DFT results

According to r²SCAN, TaCo2Cu in P3m1 has a net magnetization of 0.85 μ_B/atom. According to GGA-PBE, Fe₂Si in Fmmm has a net magnetization of 0.77 μ_B/atom. At the GGA-PBE level, the (111) face of L12 Pt₃Mn in Pm3̄m (4.5 Å thick film) shows a net magnetization of 1.17 μ_B/atom. According to GGA-PBE, the (110) surface of MnNiAs in F-43m (10.0 Å film) has a net magnetization of 1.33 μ_B/atom. According to vdW-DF-cx, the (112̄0) face of PtNi in P6̄m2 (6.7 Å thick film) has a net magnetization of 0.50 μ_B/atom. According to GGA-PBE, the (001) face of Ni in Fm3̄m (8.7 Å thick film) has a net magnetization of 0.64 μ_B/atom. According to GGA-PBEsol, a (110) slab of NiRuSi₂ (thickness ~8 Å, V replacing the outermost Ru atoms) has a net magnetization of 0.20 μ_B/atom. At the GGA-PBEsol level, the (100) surface of rutile VO2 in P42/mnm (11.3 Å film) shows a net magnetization of 0.33 μ_B/atom. At the GGA-PBEsol level, the (11-20) surface of Fe2SeTe in P-6m2 (5.8 Å film) shows a net magnetization of 0.82 μ_B/atom. At the r²SCAN level, the (010) face of NbNiO₄ in P2/c (10.9 Å thick film) shows a net magnetization of 0.17 μ_B/atom. According to GGA-PBEsol, a (110) film of LiAg (about 11 Å thick, with Mn for the outermost Li) has a net magnetization of 0.84 μ_B/atom. According to GGA-PBEsol, the (110) surface of Co2PtCu in Pmmm (8.4 Å film) has a net magnetization of 0.98 μ_B/atom. According to DFT-LDA, a two-dimensional (2D) nanosheet of PbO-type FeTe (3 monolayers) has a net magnetization of 0.98 μ_B/atom. According to WC, Ag₂NiPt₆Fe₃ in C2/m has a net magnetization of 1.07 μ_B/atom. At the GGA-PBE level, the (001) face of rock-salt NiO (10.2 Å thick film) (remark: not the ground state; doubtful) shows a net magnetization of 0.49 μ_B/atom. According to DFT-LDA, the (101) face of Cr₂BaAs₂ in I4/mmm (7.6 Å thick film) (remark: not the ground state) has a net magnetization of 1.10 μ_B/atom. When FeCo (Pm-3m) is measured, the saturation moment per atom is 2.35 μB (CsCl type (B2), atomically ordered). At the WC level, B2 FeCo in Pm3̄m shows a net magnetization of 2.27 μ_B/atom. At the GGA-PBE level, the (010) surface of NbMnP in Pnma (7.2 Å film) shows a net magnetization of 0.41 μ_B/atom. According to GGA-PBEsol, the (001) face of orthorhombic CrB (10.1 Å thick film) has a net magnetization of 0.16 μ_B/atom. According to GGA-PBEsol, the (111) surface of L12 Fe3Pd in Pm-3m (6.4 Å film) has a net magnetization of 2.18 μ_B/atom. According to GGA-PBE, the (110) face of NiPt₂Co in Pmmm (6.5 Å thick film) has a net magnetization of 0.93 μ_B/atom. At the GGA-PBEsol level, the (110) face of CoPtFe₂ in Pmmm (4.2 Å thick film) shows a net magnetization of 2.06 μ_B/atom. At the GGA-PBEsol level, the (001) surface of MnAu2 in I4/mmm (8.6 Å film) shows a net magnetization of 1.42 μ_B/atom. According to GGA-PBE, a two-dimensional (2D) nanosheet of SbVSe₄ in P2/m (1-layer slab) has a net magnetization of 0.17 μ_B/atom.